Calculated properties

## orthorhombic ruthenium diboride, iron-on-ruthenium substitution, 1 in 8
r²SCAN results
density of states within about 0.4 eV of the Fermi level: 0.253 states/eV per atom